Simulation summary

Calculations on Zn₂Mg₂SSe₃ [R3m, #160] with GGA-PBEsol yield an average volume per atom of 23.3 A^3/atom.
Calculations on Ag5H3F2 [C2/m] with HSE06 hybrid DFT yield a calculated bandgap of 0.00 eV.